Calculated properties

According to r2SCANh, AuSb₃O₆ (space group P2/m) (at a pressure of 5 GPa) has a calculated smallest direct gap of 1.451 eV.